Calculated properties

At the r2SCAN+rVV10 level, Co2FeAl(111)/MoSe2(0001) (remark: this method failed a lab check: work of separation) shows a work of separation of 1.33 J/m². According to r2SCAN+rVV10, LiO(10-10)/SnSe(010) [Cmcm] has a work of separation of 0.28 J/m², a shortest distance across of 2.64 Å and an interface dipole of -0.51 eV. At the r2SCAN+rVV10 level, BaAg5(11-21)/LuMg(100) shows a work of separation of 2.10 J/m², a shortest distance across of 2.76 Å and a contact potential of 0.08 eV. According to r2SCAN+rVV10, Ir3Si4(100)/Ir2Si(001) has a work of separation of 3.97 J/m², a shortest distance across of 2.30 Å and a contact potential of -0.51 eV.